Simulation summary

bare TiN(100) slab, reaction MoO2Cl2 → MoO2Cl* + Cl* at a full inhibitor layer of iodoethane (bound by EtI → C2H5* + I*; 1.7 per nm²), supercell area 1.78 nm², p$_{gas}$ = 10 Pa
functional: transition-state theory on optB88-vdW//r2SCAN+rVV10
remark: not checked against measurements; with estimated vibrations
Arrhenius activation energy at 400 °C, relative to the adsorbed state: 0.51 eV
decadic logarithm of the rate coefficient in s⁻¹ for reaction out of the adsorbed state at 400 °C: 9.4
log10 of the backward rate constant (s⁻¹) at 400 °C: 10.4
lg(r$_{f}$ / s⁻¹) per site, reverse reaction excluded, T = 400 °C: 4.2

a-HfO$_{2}$ with a surface OH coverage of 6.7 per nm², reaction OH* + BuSH → SBu* + H2O (BuSH = butanethiol), 1.19 nm² supercell
functional: optB88-vdW//r2SCAN+rVV10
remark: r2SCAN+rVV10 missed its lab check on barriers; one patch of a glass that a learned potential made
activation energy from the adsorbed state: 0.65 eV
E$_{TS}$ relative to the separated reactants: -0.52 eV

β-Si3N4(0001) with 6.0 OH and 6.0 NH per nm², carrying the product of O-H* + Ru(PhEt)(Et-chd) → O-Ru(PhEt)(Et-chd·H)*, reaction Ru(PhEt)(Et-chd·H)* + H2 → RuH(PhEt)(Et-chd·H)* + H* (with that H on an atom that held the fragment), supercell area 1.50 nm², p$_{gas}$ = 10 Pa
functional: transition-state theory on rev-vdW-DF2//r2SCAN+rVV10
remark: not checked against measurements; a lower path may exist; the slab has a lower form; with estimated vibrations
decadic logarithm of the rate coefficient in s⁻¹ for reaction out of the adsorbed state at 250 °C: 2.6

Ru(0001) (clean surface), tris(tert-butoxy)(hydroxy)silane adsorbed on a full inhibitor layer of butanethiol (bound by BuSH → C4H9S* + ½ H2; 5.7 per nm²), less one molecule per cell,, supercell area 1.57 nm², p$_{gas}$ = 10 Pa
functional: transition-state theory on rev-vdW-DF2//r2SCAN+rVV10
remark: not checked against measurements; with estimated vibrations
log10 θ$_{mol}$,eq (fractional, non-reactive) at 250 °C: -10.3

Si$_{0.5}$Ge$_{0.5}$(100)-(2×1):H (1 H per dimer atom), reaction Si-H* + Hf(NEtMe)4 → Si-NEtMe* + HfH(NEtMe)3 (Hf(NEtMe)4 = tetrakis(ethylmethylamido)hafnium), supercell area 1.22 nm², p$_{gas}$ = 10 Pa
functional: transition-state theory on HSE06-D3(BJ)//r2SCAN+rVV10
remark: r2SCAN+rVV10 missed its lab check on sticking probabilities; a lower path may exist; crowded by its periodic images; one random arrangement of the alloy; with estimated vibrations
decadic logarithm of the rate coefficient in s⁻¹ for reaction out of the adsorbed state at 250 °C: 3.6

Cu(111) (clean surface), dicarbonyl(cyclopentadienyl)cobalt adsorbed on a full inhibitor layer of butanethiol (bound by BuSH → C4H9S* + ½ H2; 6.1 per nm²), supercell area 1.48 nm², p$_{gas}$ = 10 Pa
functional: transition-state theory on rev-vdW-DF2//r2SCAN+rVV10
remark: not checked against measurements; with estimated vibrations
log10 θ$_{mol}$,eq (fractional, non-reactive) at 250 °C: -10.7

amorphous Al2O3 with 7.2 OH per nm², reaction C8H11O3Si* + H* → C8H12O3Si at a full inhibitor layer of trimethoxy(phenyl)silane (bound by SiPh(OMe)3 + H* → SiC8H11O2* + CH4O; 1.8 per nm²), 1.11 nm² cell
functional: HSE06-D3(BJ)//r2SCAN+rVV10
remark: r2SCAN+rVV10 missed its lab check on layers' densities and losses; one patch of a glass that a learned potential made; the slab has a lower form
ΔE‡: 0.68 eV
heat of reaction at the DFT energy level (ΔE), to adsorbed products: 0.67 eV
ΔE$_{r}$ (gaseous product desorbed): 2.21 eV
product desorption energy: 1.54 eV

a-SiO$_{2}$ with a surface OH coverage of 4.1 per nm², reaction O-[C5H10F3Si]* + MoCl5 → O-MoCl4* + [C5H10F3Si]Cl at a full inhibitor layer of (dimethylamino)dimethyl(3,3,3-trifluoropropyl)silane (bound by SiMe2(C2H4CF3)(NMe2) + H* → SiC5H10F3* + C2H7N; 2.1 per nm²), 1.45 nm² supercell
functional: r2SCAN+rVV10
remark: one patch of a glass that a learned potential made; the slab has a lower form
atoms-in-molecules (AIM) charge of the reacting O atom at the transition state: -1.56 e
atoms-in-molecules (AIM) charge of the reacting Si atom at the transition state: 2.90 e
atoms-in-molecules (AIM) charge of the reacting Mo atom at the transition state: 2.17 e
atoms-in-molecules (AIM) charge of the reacting Cl atom at the transition state: -0.55 e

W(110) (clean surface), reaction HfCl4 → HfCl3* + Cl* at a full inhibitor layer of 3-hexyne (bound by hexyne → C6H9* + ½ H2; 3.4 per nm²), less one molecule per cell,, supercell area 1.48 nm², p$_{gas}$ = 10 Pa
functional: transition-state theory on rev-vdW-DF2//r2SCAN+rVV10
remark: not checked against measurements; from a constrained structure, not a true saddle; the top may be a constrained point on the way into the layer; with estimated vibrations
Arrhenius activation energy at 250 °C, relative to the adsorbed state: 0.21 eV
log10 of the backward rate constant (s⁻¹) at 250 °C: -0.8

dimerized Si(100)-(2×1) surface saturated with one Cl atom per dimer atom, reaction Hf(MeCp)2Me(OMe) → HfC13H17O(Cl)* + CH3* (in which the surface's Si-Cl bond parts, with what it took from the surface in brackets; Hf(MeCp)2Me(OMe) = methoxo(methyl)bis(methylcyclopentadienyl)hafnium), 1.18 nm² supercell
functional: r2SCAN+rVV10
remark: not checked against measurements; a product has no bond to the surface, and might desorb
ΔE$_{rxn}$ (separated reactants → adsorbed products): -1.82 eV

bare Co(0001), reaction Ru(tmm)(CO)3 → Ru(tmm)(CO)2* + CO* (Ru(tmm)(CO)3 = tricarbonyl(trimethylenemethane)ruthenium) at a full inhibitor layer of (dimethylamino)trimethylsilane (bound by SiMe3(NMe2) → SiC5H14N* + ½ H2; 2.0 per nm²), 1.47 nm² cell, gas at 10 Pa
functional: transition-state theory on rev-vdW-DF2//r2SCAN+rVV10
remark: not checked against measurements; from a constrained structure, not a true saddle; the inhibitors move aside, over an unknown barrier; the top may be a constrained point on the way into the layer; with estimated vibrations
Arrhenius activation energy at 250 °C, relative to the adsorbed state: 0.31 eV
decadic logarithm of the rate coefficient in s⁻¹ for reaction out of the adsorbed state at 250 °C: 9.8
log10 of the backward rate constant (s⁻¹) at 250 °C: -3.1
lg(r$_{f}$ / s⁻¹) per site, reverse reaction excluded, T = 250 °C: 0.8

β-Mo$_{2}$N-type W$_{2}$N(001), tetragonal, bare, tricarbonyl(trimethylenemethane)ruthenium adsorbed, 1.46 nm² supercell
functional: r2SCAN+rVV10
remark: not checked against measurements; the adsorbed molecule has a nearly broken bond; the slab has a lower form
adsorption energy of the intact molecule, negative when bound: -5.27 eV

Mo(110) (clean surface), reaction C2H5O* → C2H5* + O* at a full inhibitor layer of ethanol (bound by EtOH → C2H5O* + ½ H2; 5.9 per nm²), 1.54 nm² supercell
functional: optB88-vdW//r2SCAN+rVV10
remark: r2SCAN+rVV10 missed its lab check on layers' densities and losses; the reference surface relaxed to a lower form; the top and products are at different molecules of the layer
ΔE‡: 0.81 eV

AlN(0001), with NH2 on three in four of the top Al atoms and NH3 on the rest, carrying the product of Mo(MeCp)(CO)2(NO) → Mo(MeCp)(CO)(NO)* + CO, reaction Mo(MeCp)(CO)(NO)* + H2 → Mo(MeCp)(CO)(NO)(H2) (which leaves the surface), supercell area 1.00 nm², p$_{gas}$ = 10 Pa
functional: transition-state theory on r2SCAN+rVV10
remark: not checked against measurements; the polar slab has an unscreened field
Arrhenius activation energy at 250 °C, relative to the adsorbed state: 0.86 eV
base-10 logarithm of the Arrhenius A factor for reaction from the adsorbed precursor state in s⁻¹ at 250 °C: 11.2
decadic logarithm of the rate coefficient in s⁻¹ for reaction out of the adsorbed state at 250 °C: 2.9
log10 of the backward rate constant (s⁻¹) at 250 °C: 5.3
Arrhenius activation energy for desorption of the gaseous product at 250 °C: 0.49 eV
log10(A$_{des}$ / s⁻¹) for the gaseous product at 250 °C: 17.2

bare WC(0001) with an outermost W layer, reaction Hf(NEtMe)4 → Hf(NEtMe)3* + NEtMe* (Hf(NEtMe)4 = tetrakis(ethylmethylamido)hafnium), 0.88 nm² supercell
functional: r2SCAN+rVV10
remark: crowded by its periodic images
atoms-in-molecules (AIM) charge of the reacting Hf atom at the transition state: 2.15 e
atoms-in-molecules (AIM) charge of the reacting N atom at the transition state: -1.22 e